DFT results

Q: What does strained cells' stresses (r2SCAN+rVV10) give for cubic Mg3Sb2 (magnesium antimonide) [P213] (temperature: 300, bands: hse06, carriers: electrons, doping: 19)?
A: The longitudinal modulus, as AMSET was given it is 70 GPa.

Q: What does HSE06 give for monoclinic AlLu2O7P [Cm]?
A: The net moment is 0.00 μB per atom.